Calculations on an ultrathin sheet of AlCl3 (+3% in-plane biaxial strain) with DFT-r2SCAN yield a strain energy Es of 9.104 meV/atom and a mean in-plane stress (σxx + σyy)/2 (negative in compression) of 1.615 N/m.

Calculations on CdZnO2 [R3m] (+1% biaxial strain in the (11-20) plane, other dimensions held) with PBE+D4 yield a strain energy Es of 2.253 meV/atom and a mean in-plane normal stress in the tension-positive convention of 2.459 GPa.

Calculations on Ge2SbScTe5 [P3m1, No. 156] (+2% equibiaxial strain in (0001), other strain components zero) with rev-vdW-DF2 yield a strain energy Es of 7.274 meV/atom and a mean in-plane normal stress in the tension-positive convention of 1.875 GPa.

With DFT-PBE, we obtain for AgInAu2Sn [P3m1] (+2.4% biaxial strain in the (10-10) plane, other dimensions held) (remark: doubtful) a strain energy Es of 9.209 meV/atom.